Computed values

Zn3Re4Si5O6N10(10-11) surface (space group No. 160) by PBEsol (remark: may be polar) => surface energy 2.0 J m⁻²
Rb2PtI6 (space group Fm-3m), (331) surface by r²SCAN (remark: perhaps lowered by a distortion) => surface energy 0.1 J m⁻²
Pb3Ru3O11 (space group Pn-3), (111) surface by r²SCAN => surface energy 0.7 J m⁻²
Na11AgBiNb3O16(001) surface (space group No. 8) by r²SCAN (remark: may be polar) => surface energy 0.8 J m⁻²
Ti2FeCo3Si2(211) surface (space group No. 224) by r²SCAN => surface energy 2.7 J m⁻²
RhBe (space group Pm-3m), (110) surface by r²SCAN => surface energy 2.4 J m⁻²
Zr4Sb2O(001) surface (space group No. 139) by r²SCAN => surface energy 1.0 J m⁻²
CuMg3AlTe5(101) surface (space group No. 1) by r²SCAN+rVV10 => surface energy 0.6 J m⁻²
Ba2Cu2Te(01-12) surface (space group No. 166) by PBEsol => surface energy 0.5 J m⁻²
Rh3Cu (space group I4/mmm), (110) surface by r²SCAN => surface energy 2.4 J m⁻²
PbGe51(2-1-13) surface (space group No. 146) by r²SCAN (remark: may be polar) => surface energy 1.1 J m⁻²
Be2TeSe (space group Pca21), (110) surface by r²SCAN+rVV10 => surface energy 0.6 J m⁻²